| formula | symmetry | case | functional | valence band maximum below the vacuum level [eV] |
|---|---|---|---|---|
| PbCa₂I₆ | P3̄1m, #162 | nanosheet, 2 layers | HISS+SOC | 7.12 |